First-principles data

| formula | space group | functional | remark | result |
|---|---|---|---|---|
| Sc4Mo4B3C3 | P-1, no. 2 | PET-OMAD-S (machine-learned potential) | - | transverse speed of sound in a polycrystal 4.134 km/s; elastic Debye temperature 576.2 K |
| SrCa3Ir2Au2In8 | Cm, no. 8 | PET-OMat-S (machine-learned potential) | - | transverse speed of sound in a polycrystal 1.628 km/s; elastic Debye temperature 188.0 K |
| LaY3Ni14 | R3m, no. 160 | MACE-MPA-0 (machine-learned potential) | - | transverse speed of sound in a polycrystal 2.639 km/s; elastic Debye temperature 360.7 K |
| MnNi2Ga3 | P4/mmm, no. 123 | PBEsol | - | transverse speed of sound in a polycrystal 2.707 km/s; elastic Debye temperature 393.5 K |
| Co2PdAu5Ni6 | C2, no. 5 | EAM (force field) | - | transverse speed of sound in a polycrystal 1.597 km/s; elastic Debye temperature 225.7 K |
| Mg6TeSe5 | C2/m, no. 12 | PET-OMat-S (machine-learned potential) | - | transverse speed of sound in a polycrystal 2.994 km/s; elastic Debye temperature 352.6 K |
| Fe2Co3Ni3B4 | Amm2 | MACE-MPA-0 (machine-learned potential) | - | transverse speed of sound in a polycrystal 3.800 km/s; elastic Debye temperature 611.4 K |
| MnFe3Co2Ni4 | Pmm2, no. 25 | r²SCAN | doubtful | transverse speed of sound in a polycrystal 2.692 km/s; elastic Debye temperature 400.8 K |
| Ag2Al2Se3S | C2, no. 5 | PBEsol | - | transverse speed of sound in a polycrystal 1.878 km/s; elastic Debye temperature 220.3 K; hole mass (harmonic mean over directions) 0.419 m_e |
| CdPb5S6 | C2/m | r²SCAN | - | transverse speed of sound in a polycrystal 1.952 km/s; elastic Debye temperature 219.8 K |
| MgZnGeO4 | Imma, no. 74 | PBEsol | - | transverse speed of sound in a polycrystal 4.000 km/s; elastic Debye temperature 612.5 K |
| InAl2GaP3As | Pm, no. 6 | PET-OMat-S (machine-learned potential) | - | transverse speed of sound in a polycrystal 3.291 km/s; elastic Debye temperature 384.0 K |
| La8P4Se2S | C2/m, no. 12 | PET-OMat-S (machine-learned potential) | - | transverse speed of sound in a polycrystal 2.469 km/s; elastic Debye temperature 266.2 K |
| Pt4CoNiCu8 | P2/m, no. 10 | EAM (force field) | - | transverse speed of sound in a polycrystal 1.834 km/s; elastic Debye temperature 266.6 K |
| Hf3ZrCo4Ni4In4 | P-43m, no. 215 | SevenNet-l3i5 (machine-learned potential) | - | transverse speed of sound in a polycrystal 1.777 km/s; elastic Debye temperature 239.6 K |
| NiPd7Cu2Ag2 | P1, no. 1 | MACE-MPA-0 (machine-learned potential) | - | transverse speed of sound in a polycrystal 2.004 km/s; elastic Debye temperature 272.2 K |
| Y6TaNbO14 | C2 | r²SCAN | - | transverse speed of sound in a polycrystal 3.811 km/s; elastic Debye temperature 532.0 K |
| Be2Si2AsP3 | Pm, no. 6 | SOGGA11 | - | transverse speed of sound in a polycrystal 4.383 km/s; elastic Debye temperature 563.1 K |
| Y6Ir3CoNi2Zn3 | Imm2 | PET-OMat-S (machine-learned potential) | - | transverse speed of sound in a polycrystal 1.993 km/s; elastic Debye temperature 248.0 K |
| Ca6Cu2PdAu3 | Cmmm, no. 65 | r²SCAN | - | transverse speed of sound in a polycrystal 1.856 km/s; elastic Debye temperature 218.3 K |
| MgZn2CoF8 | P-1, no. 2 | MACE-MPA-0 (machine-learned potential) | - | transverse speed of sound in a polycrystal 3.128 km/s; elastic Debye temperature 453.9 K |
| Bi4YIn3O12 | P1, no. 1 | MACE-MPA-0 (machine-learned potential) | - | transverse speed of sound in a polycrystal 2.253 km/s; elastic Debye temperature 303.8 K |
| Sr3Ca3Ga4P8 | C2, no. 5 | MACE-MPA-0+D3(BJ) (machine-learned potential) | - | transverse speed of sound in a polycrystal 2.886 km/s; elastic Debye temperature 336.7 K |
| RbKNaCuF6 | F-43m | vdW-DF2 | - | transverse speed of sound in a polycrystal 2.732 km/s; elastic Debye temperature 365.4 K |
| K3Ba6BiSb2O3 | C2/m, no. 12 | SevenNet-l3i5 (machine-learned potential) | - | transverse speed of sound in a polycrystal 1.802 km/s; elastic Debye temperature 189.1 K |
| LiCu2AgCl4 | I-4, no. 82 | PET-OMAD-S (machine-learned potential) | - | transverse speed of sound in a polycrystal 0.918 km/s; elastic Debye temperature 114.0 K |
| Fe12Ga2SiGe | I4/mmm, no. 139 | MACE-MPA-0 (machine-learned potential) | - | transverse speed of sound in a polycrystal 2.991 km/s; elastic Debye temperature 436.7 K |
| Hg2ZnCd3S2Se4 | P1 | Stillinger-Weber (force field) | - | transverse speed of sound in a polycrystal 2.139 km/s; elastic Debye temperature 239.8 K |
| CaCoPdGe2 | I-4m2, no. 119 | PBEsol | - | transverse speed of sound in a polycrystal 2.550 km/s; elastic Debye temperature 329.6 K |
| Sc3HfZr2Ir6 | Cmmm, no. 65 | PET-OMat-S (machine-learned potential) | - | transverse speed of sound in a polycrystal 2.213 km/s; elastic Debye temperature 285.0 K |
| Ca3Y3AsP2S3 | Cm, no. 8 | PBEsol | - | transverse speed of sound in a polycrystal 3.567 km/s; elastic Debye temperature 414.5 K |
| Ca2Mn2VO8 | C2, no. 5 | PET-OMat-S (machine-learned potential) | - | transverse speed of sound in a polycrystal 3.721 km/s; elastic Debye temperature 539.0 K |